Simulation summary

With transition-state theory on r²SCAN+rVV10, we obtain for (cyclopentadienyl)tris(dimethylamido)hafnium adsorbed on a full inhibitor layer of octylphosphonic acid (bound by OctPO3H2 + OH* → PC8H17O3* + H* + H2O; 5.0 per nm²) on amorphous HfO2 with 6.7 OH per nm² (1.19 nm² cell) (remark: not checked against measurements; one patch of a glass that a learned potential made; the reference layer relaxed to a lower form; with estimated vibrations) a log10(k$_{des}$/s⁻¹) for molecular desorption at 150 °C of 12.9.

With transition-state theory on rev-vdW-DF2//r²SCAN+rVV10, we obtain for bis(acetylacetonato)dioxomolybdenum adsorbed on bare Ru(0001) surface (in-plane cell area 1.57 nm²) (remark: this method missed its lab check on desorption; a bond of the adsorbed molecule is much longer than in the gas) an E$_a$(molecular desorption, 250 °C) in the Arrhenius rate law of 3.21 eV, a log10(k$_{des}$/s⁻¹) for molecular desorption at 150 °C of -16.1, a log10(k$_{des}$/s⁻¹) for molecular desorption at 250 °C of -8.8, a log10(k$_{des}$/s⁻¹) for molecular desorption at 350 °C of -3.9 and a log10(k$_{des}$/s⁻¹) for molecular desorption at 450 °C of -0.3.

With transition-state theory on optB88-vdW//r²SCAN+rVV10, we obtain for tricarbonyl(trimethylenemethane)ruthenium adsorbed on a full inhibitor layer of aniline (bound by aniline → C6H6N* + ½ H2; 3.7 per nm²) on bare Cu(110) surface (in-plane cell area 1.08 nm²) (remark: not checked against measurements; with estimated vibrations) an E$_a$(molecular desorption, 250 °C) in the Arrhenius rate law of 0.65 eV, a log10(k$_{des}$/s⁻¹) for molecular desorption at 150 °C of 9.8, a log10(k$_{des}$/s⁻¹) for molecular desorption at 250 °C of 11.3 and a log10(k$_{des}$/s⁻¹) for molecular desorption at 350 °C of 12.3.

With transition-state theory on optB88-vdW//r²SCAN+rVV10, we obtain for the reaction C8H20NSi* → CH2* + C7H18NSi* at a full inhibitor layer of butyl(dimethylamino)dimethylsilane (bound by SiMe2(nBu)(NMe2) → SiC8H20N* + ½ H2; 2.0 per nm²) on bare W(110) surface (in-plane cell area 1.48 nm²) (remark: r2SCAN+rVV10 missed its lab check on layers' densities and losses; faster ways of decomposing weren't searched; the product can fall back, so it assumes a further step that takes 1 s; the products may lie far above their lowest places; with estimated vibrations) a log₁₀ of the net reaction rate per surface site (s⁻¹) at 150 °C, side reactions ignored of 8.6, a log₁₀ of the net reaction rate per surface site (s⁻¹) at 250 °C, side reactions ignored of 6.8, a log₁₀ of the net reaction rate per surface site (s⁻¹) at 350 °C, side reactions ignored of 5.6 and a log₁₀ of the net reaction rate per surface site (s⁻¹) at 450 °C, side reactions ignored of 4.7.

Calculations on H2 adsorbed on amorphous TiO2 with 4.1 OH per nm², carrying the product of O-H* + Ru(acac)3 → O-Ru(acac)2* + Hacac (in-plane cell area 1.46 nm²) with r²SCAN+rVV10 (remark: one patch of a glass that a learned potential made; the precursor's own reaction is doubtful) yield an adsorption-induced change in cell dipole moment, positive with the positive end outward of 0.02 e Å, a ΔZPE for adsorption of 0.09 eV and an adsorption entropy ΔS$_{ads}$ at 250 °C and 1 bar, harmonic approximation of -95 J/(mol K).

Calculations on the reaction MoCl3(μ-O)* + H2 → MoHCl2(μ-O)* + HCl on Si(100)-(2×1), with one H on each dimer atom, carrying the product of MoOCl4 → MoOCl3* + Cl* (opening one of the surface's Si-Si bonds) (cell footprint 1.18 nm², gas pressure set to 10 Pa) with transition-state theory on rev-vdW-DF2//r²SCAN+rVV10 (remark: not checked against measurements; a lower path may exist; other bonds change too; the precursor's own reaction is doubtful) yield a log10 of the reverse rate constant in s⁻¹ at 250 °C of 9.1.

Calculations on the reaction C4H9O3P* + H* + H2O → BuPO3H2 + OH* at a full inhibitor layer of butylphosphonic acid (bound by BuPO3H2 → PC4H10O3* + H*; 2.8 per nm²) on native oxide of Co metal (wurtzite CoO(0001) model, 5.7 bridging OH groups per nm²) (cell footprint 1.40 nm², gas pressure set to 10 Pa) with transition-state theory on rev-vdW-DF2//r²SCAN+rVV10 (remark: r2SCAN+rVV10 missed its lab check on layers' densities and losses; a higher saddle may lie on the way; an unconfirmed saddle; this method nearly closes the oxide's gap; with estimated vibrations) yield a log10 of the reaction probability per surface collision at 250 °C of -10.3.

With rev-vdW-DF2//r²SCAN+rVV10, we obtain for HfCl4 adsorbed on a full inhibitor layer of pyridine (bound by pyridine → C5H4N* + ½ H2; 5.2 per nm²), less one molecule per cell, on pristine cubic TaN(100), distorted (in-plane cell area 1.54 nm²) (remark: not checked against measurements; its electronic state is in doubt; the ideal slab's distortion is peculiar to this cell) a molecular adsorption energy (negative if bound) of -1.75 eV.

Calculations on AlCl3 adsorbed on bare Mo(110) (1.12 nm² cell) with optB88-vdW//r²SCAN+rVV10 (remark: not checked against measurements) yield a molecular adsorption energy (negative if bound) of -2.62 eV.

Calculations on the reaction [C8H17O3P]H* + HfCl4 → [C8H17O3P]HfCl3* + HCl at a full inhibitor layer of octylphosphonic acid (bound by OctPO3H2 + NH2* → PC8H18O3* + NH3; 4.3 per nm²), less one molecule per cell, on amorphous Si$_3$N$_4$ with 4.3 NH$_2$ and 4.3 NH per 100 Å² of surface (cell footprint 1.16 nm², gas pressure set to 10 Pa) with transition-state theory on HSE06-D3(BJ)//r²SCAN+rVV10 (remark: not checked against measurements; a chelated product may be lower; from a constrained structure, not a true saddle; its edge-sharing tetrahedra may be unusually reactive; one patch of a glass that a learned potential made; the reference layer relaxed to a lower form; the separated products may be too high; the slab has a lower form; the top may be a constrained point on the way into the layer; with estimated vibrations) yield a log₁₀ of the net reaction rate per surface site (s⁻¹) at 150 °C, side reactions ignored of 1.5, a log₁₀ of the net reaction rate per surface site (s⁻¹) at 250 °C, side reactions ignored of 1.1 and a log₁₀ of the net reaction rate per surface site (s⁻¹) at 350 °C, side reactions ignored of 0.9.

Calculations on the reaction [C6H5O3P]H* + MoCl5 → [C6H5O3P]MoCl4* + HCl at a full inhibitor layer of phenylphosphonic acid (bound by PhPO3H2 → PC6H6O3* + ½ H2; 4.5 per nm²), less one molecule per cell, on clean TiN (100) facet (in-plane cell area 1.78 nm²) with r²SCAN+rVV10 (remark: not checked against measurements; an unconfirmed saddle) yield a transition-state energy relative to the separated reactants of 0.02 eV.

Calculations on MoCl5 adsorbed on a full inhibitor layer of CF3COOH (bound by CF3COOH + OH* → C2O2F3* + H2O; 3.6 per nm²), less one molecule per cell, on amorphous Al2O3 with 7.2 OH per nm² (1.11 nm² cell) with r²SCAN+rVV10 (remark: not checked against measurements; one patch of a glass that a learned potential made; the slab has a lower form) yield a molecular adsorption energy (negative if bound) of -1.27 eV.

With transition-state theory on optB88-vdW//r²SCAN+rVV10, we obtain for MoCl5 adsorbed on a full inhibitor layer of pyridine (bound by pyridine → C5H4N* + ½ H2; 4.2 per nm²), less one molecule per cell, on bare Pt(111) surface (in-plane cell area 1.67 nm²) (remark: not checked against measurements; the inhibitors move aside, over an unknown barrier; with estimated vibrations) an E$_a$(molecular desorption, 400 °C) in the Arrhenius rate law of 1.68 eV, a log10(k$_{des}$/s⁻¹) for molecular desorption at 250 °C of 1.9, a log10(k$_{des}$/s⁻¹) for molecular desorption at 400 °C of 5.6 and a log10(k$_{des}$/s⁻¹) for molecular desorption at 550 °C of 7.9.

With optB88-vdW//r²SCAN+rVV10, we obtain for the reaction Ge-H* + MoCl5 → Ge-MoCl4* + HCl on Si$_{0.5}$Ge$_{0.5}$(100)-(2×1) slab with one H adsorbed on each atom of the surface dimers (in-plane cell area 1.22 nm²) (remark: not checked against measurements; one random arrangement of the alloy) a final-state energy with products adsorbed, relative to reactants at infinite separation of -0.76 eV, a reaction energy from the separated reactants to the separated products of -0.62 eV and a by-product desorption energy of 0.14 eV.

With transition-state theory on optB88-vdW//r²SCAN+rVV10, we obtain for the reaction [C6H5O]* + MoO2Cl2 → Cl* + [C6H5O]MoO2Cl at a full inhibitor layer of phenol (bound by phenol + OH* → C6H5O* + H2O; 4.1 per nm²), less one molecule per cell, on amorphous SiO2 with 4.1 OH per nm² (1.45 nm² cell, gas at 10 Pa) (remark: not checked against measurements; one patch of a glass that a learned potential made; the slab has a lower form; with estimated vibrations) a log₁₀ of the net reaction rate per surface site (s⁻¹) at 250 °C, side reactions ignored of -13.0, a log₁₀ of the net reaction rate per surface site (s⁻¹) at 400 °C, side reactions ignored of -10.3 and a log₁₀ of the net reaction rate per surface site (s⁻¹) at 550 °C, side reactions ignored of -8.6.

With r²SCAN+rVV10, we obtain for tricarbonyl(trimethylenemethane)ruthenium adsorbed on a full inhibitor layer of butylphosphonic acid (bound by BuPO3H2 + OH* → PC4H10O3* + H2O; 3.4 per nm²), less one molecule per cell, on amorphous MoO$_3$, OH coverage 4.1 nm⁻² (native MoOx model) (in-plane cell area 1.46 nm²) (remark: a structure isn't fully relaxed; one patch of a glass that a learned potential made; the reference layer relaxed to a lower form) a minimum C(molecule)–H(inhibitor) distance of 2.63 Å, an elevation of the precursor's Ru above the highest non-hydrogen atom of the undisturbed layer of -0.2 Å and a net Bader charge of the adsorbed molecule of 0.01 e.

Calculations on tetrakis(dimethylamido)hafnium adsorbed on adsorbate-free (010) face of NiSi (Miller indices referred to the Pnma cell with b shortest) (in-plane cell area 1.13 nm²) with transition-state theory on rev-vdW-DF2//r²SCAN+rVV10 (remark: not checked against measurements; crowded by its periodic images; the slab has a lower form) yield an E$_a$(molecular desorption, 250 °C) in the Arrhenius rate law of 2.88 eV, a log10(k$_{des}$/s⁻¹) for molecular desorption at 150 °C of -9.8, a log10(k$_{des}$/s⁻¹) for molecular desorption at 250 °C of -3.2, a log10(k$_{des}$/s⁻¹) for molecular desorption at 350 °C of 1.2 and a log10(k$_{des}$/s⁻¹) for molecular desorption at 450 °C of 4.4.

With transition-state theory on rev-vdW-DF2//r²SCAN+rVV10, we obtain for H2 adsorbed on AlN(0001), with NH2 on three in four of the top Al atoms and NH3 on the rest, carrying the product of N-H* + Ru(EtCp)(dmpd) → N-Ru(EtCp)* + Hdmpd (cell footprint 1.00 nm², gas pressure set to 10 Pa) (remark: not checked against measurements; the polar slab has an unscreened field; the precursor's own reaction is doubtful) a log10(equilibrium coverage) of the molecularly adsorbed species at 250 °C, as a fraction of sites and with reactions neglected of -6.4.

Calculations on the reaction Ru(EtCp)2 → C14H17Ru* + H* (by C-H scission; Ru(EtCp)2 = bis(ethylcyclopentadienyl)ruthenium) at a full inhibitor layer of aniline (bound by aniline → C6H6N* + ½ H2; 4.3 per nm²) on bare NiAl(110) (0.92 nm² cell, gas at 10 Pa) with transition-state theory on optB88-vdW//r²SCAN+rVV10 (remark: not checked against measurements; from a constrained structure, not a true saddle; the final products' energy is unknown; with estimated vibrations) yield a log₁₀ of the net reaction rate per surface site (s⁻¹) at 150 °C, side reactions ignored of -35.3, a log₁₀ of the net reaction rate per surface site (s⁻¹) at 250 °C, side reactions ignored of -28.7 and a log₁₀ of the net reaction rate per surface site (s⁻¹) at 350 °C, side reactions ignored of -24.1.

Calculations on the reaction [C6H6N]* + MoCl5 → Cl* + [C6H6N]MoCl4 at a full inhibitor layer of aniline (bound by aniline + OH* → C6H6N* + H2O; 3.3 per nm²), less one molecule per cell, on hydroxyl-covered hexagonal La$_2$O$_3$(0001) (OH coverage 10.0 nm⁻²) (cell footprint 1.20 nm², gas pressure set to 10 Pa) with transition-state theory on optB88-vdW//r²SCAN+rVV10 (remark: not checked against measurements; in the adsorbed product the ligand only bridges to the surface; the adsorbed precursor is ionized, so this holds only at about one per cell; the slab has a lower form; the surface has many forms, and lower ones may exist; with estimated vibrations) yield a log₁₀ of the net reaction rate per surface site (s⁻¹) at 250 °C, side reactions ignored of 4.1, a log₁₀ of the net reaction rate per surface site (s⁻¹) at 400 °C, side reactions ignored of 4.1 and a log₁₀ of the net reaction rate per surface site (s⁻¹) at 550 °C, side reactions ignored of 4.0.

With transition-state theory on r²SCAN+rVV10, we obtain for H2 adsorbed on disordered RuO2 layer on Ru(0001), with 3.8 OH per nm² (a model of ruthenium's native oxide), carrying the product of O-H* + MoOF4 → O-MoOF3* + HF (in-plane cell area 1.57 nm²) (remark: not checked against measurements; one patch of a glass that a learned potential made) an E$_a$(molecular desorption, 250 °C) in the Arrhenius rate law of 0.02 eV, a base-10 logarithm of the Arrhenius A factor for non-dissociative desorption in s⁻¹ at 250 °C of 12.7, a log10(k$_{des}$/s⁻¹) for molecular desorption at 150 °C of 12.4, a log10(k$_{des}$/s⁻¹) for molecular desorption at 250 °C of 12.4, a log10(k$_{des}$/s⁻¹) for molecular desorption at 350 °C of 12.5 and a log10(k$_{des}$/s⁻¹) for molecular desorption at 450 °C of 12.5.

Calculations on the reaction Ru(tmm)(CO)3 → C7H5O3Ru* + H* (by C-H scission; Ru(tmm)(CO)3 = tricarbonyl(trimethylenemethane)ruthenium) at a full inhibitor layer of (dimethylamino)trimethylsilane (bound by SiMe3(NMe2) → SiC5H14N* + ½ H2; 2.0 per nm²), less one molecule per cell, on bare Rh(111) surface (cell footprint 0.99 nm², gas pressure set to 10 Pa) with transition-state theory on rev-vdW-DF2//r²SCAN+rVV10 (remark: not checked against measurements; its electronic state is in doubt; r2SCAN+rVV10's magnetism here may be an artefact; with estimated vibrations) yield a log10 of the reverse rate constant in s⁻¹ at 250 °C of 7.0 and a log10 of the reaction probability per surface collision at 250 °C of 0.0.

With rev-vdW-DF2//r²SCAN+rVV10, we obtain for tris(acetylacetonato)ruthenium adsorbed on hydroxylated ($\bar{1}$11) surface of monoclinic ZrO$_2$, with 4.5 bridging OH groups per nm² (in-plane cell area 1.33 nm²) (remark: not checked against measurements; a lower, reacted state exists) a molecular adsorption energy (negative if bound) of -1.08 eV.

With transition-state theory on optB88-vdW//r²SCAN+rVV10, we obtain for the reaction Si-H* + Hf(OtBu)4 → Si-Hf(OtBu)3* + tBuOH (Hf(OtBu)4 = tetrakis(tert-butoxo)hafnium) on H/4H-SiC(0001) (one H on every first-layer Si) (cell footprint 1.56 nm², gas pressure set to 10 Pa) (remark: r2SCAN+rVV10 missed its lab check on sticking probabilities; from a constrained structure, not a true saddle; on the hexagonally stacked one of this polytype's two terraces; with estimated vibrations) an Arrhenius activation energy of the reaction from the adsorbed state at 250 °C of 2.16 eV, a log k (base 10, k in s⁻¹) for the surface reaction from the adsorbed state at 250 °C of -12.0 and a log10 of the reaction probability per surface collision at 250 °C of -22.5.